orthorhombic Pt3Fe3Nb2 in #47 was studied in PBEsol, where its net magnetic moment μ equals 0.44 Bohr magnetons per atom.
Ba2WCuO6 in I4/mmm was studied in WC (remark: doubtful: the run may have ended in a false, metastable or unconverged electronic or spin state), where its net magnetic moment μ equals 0.00 Bohr magnetons per atom.